Calculated properties

At the r²SCAN+rVV10 level, pyridine adsorbed on Ge(111), with one Cl on each top Ge atom (associative (non-dissociative) adsorption at 0.80 nm⁻²) shows a shortest non-bonded adsorbate N to surface Cl distance of 3.14 angstrom.